Computed values

According to rev-vdW-DF2, F(ads) on RhAl(110) with Al/Rh termination and 3.0 Cl(ads) per nm² already present (lateral cell area: 1.01 nm²) has a shortest F-Al distance (adsorbate F, surface Al) of 1.71 Å. At the rev-vdW-DF2 level, AlFI3 on Al-terminated D0₂₃-ZrAl3(110) (remark: some starts fell apart, so it may be short-lived) shows a shortest F-Al distance (adsorbate F, surface Al) of 1.91 Å, a shortest I-Al distance (adsorbate I, surface Al) of 2.91 Å, an adsorbate Al–F bond length of 1.77 Å and a longest Al–I bond in the adsorbed species of 2.59 Å. According to r2SCAN+rVV10, WF6 adsorption complex on hydroxylated α-Al2O3(1-102) (4.1 terminal OH/nm², 4.1 bridging OH/nm²) (molecularly adsorbed at 0.82 per nm²) (remark: a bond of the surface opens) has a shortest adsorbate–surface F–Al distance of 1.85 Å, a shortest adsorbate–surface W–O distance of 1.85 Å and a largest change in W-F bond length on adsorption of 0.274 Å. According to rev-vdW-DF2, PF3 adsorbed on the (10-11) facet of Ni2Al3 with Al as the terminating layer (remark: an adsorbate has partly split; some starts fell apart, so it may be short-lived) has a shortest F-Al distance (adsorbate F, surface Al) of 1.78 Å, a shortest P-Al distance (adsorbate P, surface Al) of 2.61 Å and a longest F–P bond in the adsorbed species of 2.17 Å.